a mean-field microkinetic model on RPBE//rev-vdW-DF2 (worse than guessing on published processes) run on Ru-on-Ru(10-15) thermal ALD (Ru(PhEt)(chd) → O₂), doses: 10 Pa for 2 s then 100 Pa for 10 s, with 5 s purges, PhEt: ethylbenzene, chd: 1,3-cyclohexadiene (remark: this model missed its lab check; every site acts as a step edge in the model; the precursor already loosens a ligand as it lands; the model has no sink for the precursor's carbon, so any that stays limits growth; saturation is unsure, as dense layers rebuild the surface; no growth of Ru, with solid RuO2 favoured; that may be false, as this functional puts deposition too far uphill) finished: net GPC (Ru, 100 °C) = 0.00 atoms/nm²